{"formula": "a free-standing (100) film of 8 cation layers cut from tetragonal (P42/nmc) Hf0.5Zr0.5O2", "case": "indexed on a 3.6 × 3.6 × 5.2 Å cell, Hf and Zr in alternate planes, bare", "xc": "one-shot HSE06 on r²SCAN+rVV10 orbitals and geometries", "remark": "not checked against measurements", "energy of the parent bulk crystal relative to the bulk monoclinic (P21/c) phase [meV per cation]": 125.5}
{"formula": "isolated slab with 8 metal-atom layers built from bulk P42/nmc ZrO2 in the (100) orientation", "case": "indices based on a 3.6 × 3.6 × 5.2 Å unit cell, 1×2 in-plane supercell, no adsorbates", "xc": "LDA on r²SCAN+rVV10 geometries", "remark": "not checked against measurements", "energy of the parent bulk crystal relative to the bulk monoclinic (P21/c) phase [meV per cation]": 54.7}
{"formula": "a free-standing (111) film of 5 cation layers cut from polar orthorhombic (Pca21) HfO2", "case": "polar axis c, with 1 HCl taken up on each face per 45 Å² cell", "xc": "PBEsol on r²SCAN+rVV10 geometries", "remark": "not checked against measurements", "energy of the parent bulk crystal relative to the bulk monoclinic (P21/c) phase [meV per cation]": 60.0}